Computed values

1. monoclinic FePdGeSi in P21, #4: DFT (PBE) theoretical density 8.137 g/cc, nearest-neighbor distance averaged over all atoms 2.368 angstrom, lattice parameter a 4.739 angstrom, cell parameter along the b axis 4.716 angstrom, c-axis length 4.810 angstrom, lattice parameter β (conventional cell) 93.15 degrees
2. MgZn2O3 in Cm, Cm order with 39% unlike pairs: DFT (PBEsol) theoretical density 4.748 g/cc, nearest-neighbor distance averaged over all atoms 1.968 angstrom, lattice parameter a 11.82 angstrom, cell parameter along the b axis 3.258 angstrom, c-axis length 7.610 angstrom, lattice parameter β (conventional cell) 104.2 degrees